First-principles data

Al6SO2Se6 (space group Imm2) | DFT-HSE06 | mass density 3.252 g/cm^3 | average nearest-neighbor distance 2.077 Å | a-axis lattice constant 11.02 Å | lattice constant b 11.49 Å | c-axis lattice parameter 5.643 Å | mean S–neighbor distance (2 nearest neighbors) 2.178 Å
CoPtCu12 (space group R-3) | DFT-r2SCAN (remark: not the ground state) | mass density 10.22 g/cm^3 | average nearest-neighbor distance 2.522 Å | a-axis lattice constant 6.764 Å | c-axis lattice parameter 12.51 Å | mean Pt–neighbor distance (12 nearest neighbors) 2.586 Å | mean Co–neighbor distance (12 nearest neighbors) 2.539 Å
Zr12C6As2PSe3 (space group P-62m) | DFT-r2SCAN | mass density 6.690 g/cm^3 | average nearest-neighbor distance 2.451 Å | a-axis lattice constant 6.027 Å | c-axis lattice parameter 12.50 Å | mean P–neighbor distance (6 nearest neighbors) 2.705 Å | mean As–neighbor distance (6 nearest neighbors) 2.732 Å
V9Te7Se (space group P1) | DFT-PBEsol | mass density 7.180 g/cm^3 | average nearest-neighbor distance 2.547 Å | a-axis lattice constant 6.935 Å | lattice constant b 7.076 Å | c-axis lattice parameter 7.253 Å | mean Se–neighbor distance (5 nearest neighbors) 2.525 Å
Nb3Mo2CrC2N4 (space group Cm) | DFT-PBEsol | mass density 8.251 g/cm^3 | average nearest-neighbor distance 2.135 Å | a-axis lattice constant 12.34 Å | lattice constant b 2.875 Å | c-axis lattice parameter 7.528 Å | β (conventional cell) 114.8 °
Ba4PdRh7Cd4 (space group Cm) | DFT-r2SCAN | mass density 7.394 g/cm^3 | average nearest-neighbor distance 2.734 Å | a-axis lattice constant 11.74 Å | lattice constant b 9.265 Å | c-axis lattice parameter 9.552 Å | β (conventional cell) 127.9 °
Sr2BiSbO4BrCl (space group Pm) | DFT-HSE06 | mass density 5.082 g/cm^3 | average nearest-neighbor distance 2.326 Å | a-axis lattice constant 7.016 Å | lattice constant b 4.212 Å | c-axis lattice parameter 7.815 Å | β (conventional cell) 104.1 °
NbV3S8 (space group Imm2) | r²SCAN+D3(BJ) | mass density 3.890 g/cm^3 | average nearest-neighbor distance 2.376 Å | a-axis lattice constant 3.223 Å | lattice constant b 23.86 Å | c-axis lattice parameter 5.574 Å | mean Nb–neighbor distance (6 nearest neighbors) 2.440 Å